## the gas-phase dissociative electron attachment e⁻ + HfCpF3 → HfCpF2 + F⁻
PBE0-D3(BJ)//ωB97X-D3(BJ) results
remark: not checked against measurements
thermochemical threshold energy at 0 K: 3.35 eV

## gas-phase dissociative ionization e⁻ + Mo(NtBu)2Br → Mo(NtBu)2⁺ + Br + 2 e⁻
B2GP-PLYP-D3(BJ)//ωB97X-D3(BJ) results
remark: not checked against measurements; spin-contaminated
thermochemical threshold energy at 0 K: 10.72 eV